First-principles data

[r²SCAN+rVV10 with HSE06 band edges] Im-3m Fe(110) on P-4m2 InGaAs2(100) [zincblende (110)] (remark: this method failed a lab check: a barrier's change between two metals on one substrate): Schottky barrier Φn = -0.13 eV, Schottky barrier Φp = 0.69 eV